r2SCAN+rVV10 run on orthorhombic lanthanum yttrium oxide finished: shear modulus μ = 66 GPa, modulus of elasticity = 173 GPa
r²SCAN run on GdBi11O12(CO3)(SO3)5 [P1], (1-10) surface finished: γ_surf = 0.36 J m-2
the study of a defect (r2SCAN, against HSE06's band edges) run on pseudowollastonite-type barium germanate, H_i defect finished: E_f(defect) at EF = (EV + EC)/2 for the most favorable chemical potentials = 0.38 eV
r²SCAN run on Ag5Ga6O12 [P21/m], (10-2) surface finished: γ_surf = 0.98 J m-2
r²SCAN run on Sc2(NH2)F5 [C2] finished: heat of formation = -3.08 eV/atom
HSE06 run on Gd2YAl3Si2O10N2 [I41/a] finished: calculated direct gap Eg^dir = 4.61 eV, calculated band gap in the presence of spin-orbit coupling = 4.57 eV
r²SCAN run on Y2MgNiO6 [P21/c] finished: ρ = 5.56 g cm⁻³, energy above the convex hull of competing phases = -15 meV per atom, cohesive energy Ec = 6.01 eV/atom
GGA-PBEsol run on Tc9Al8Ge10 [I4mm] finished: calculated bandgap = 0.00 eV